Computed values

dicobalt silicide (Co₂Si) [#189]; r2SCAN; lowest optical phonon at the zone centre (negative if imaginary) 133.8 cm⁻¹
NbCrCo [#74], under 3 GPa; PBEsol; lowest optical phonon at the zone centre (negative if imaginary) 123.3 cm⁻¹
CaZnBr2 [R-3m]; WC; lowest optical phonon at the zone centre (negative if imaginary) -36.10 cm⁻¹
In₃TePS [#156]; PBEsol; lowest optical phonon at the zone centre (negative if imaginary) 62.29 cm⁻¹; resistivity from phonons at 300 K (in the basal plane) 19.37 μΩ cm; resistivity from phonons at 300 K (along c) 20.12 μΩ cm; electron-phonon coupling constant λ 0.526; electrons' mean free path at 300 K 8.051 nm
Sc₄TiVPt₆ [#12]; PBEsol; lowest optical phonon at the zone centre (negative if imaginary) -31.06 cm⁻¹
YV₂Ge₂ [#139]; HSE12s; lowest optical phonon at the zone centre (negative if imaginary) 140.0 cm⁻¹
Li2CaMgBr4Cl2 [P1], -2% uniaxial strain along [010]; PBEsol; lowest optical phonon at the zone centre (negative if imaginary) 53.34 cm⁻¹; mean electronic relative permittivity 3.352; long-wavelength refractive index (mean over directions) 1.831
ZrVI₆ [#162], under 8 GPa; rVV10 (remark: not the ground state); lowest optical phonon at the zone centre (negative if imaginary) 64.36 cm⁻¹
Ti₃GaB [#221]; optB88-vdW; lowest optical phonon at the zone centre (negative if imaginary) 144.0 cm⁻¹
BaSrNi₂Ru₂Ge₄ [#21], fixed BaCaNi₂Ru₂Ge₄ cell; PBEsol; lowest optical phonon at the zone centre (negative if imaginary) 90.61 cm⁻¹
LaPdO4 [P-1]; HSE06 (remark: doubtful: the run may have ended in a false, metastable or unconverged electronic or spin state); lowest optical phonon at the zone centre (negative if imaginary) 21.74 cm⁻¹
D022 Pd₃In, (110) in-plane biaxial strain of -1%; PBEsol; lowest optical phonon at the zone centre (negative if imaginary) 141.3 cm⁻¹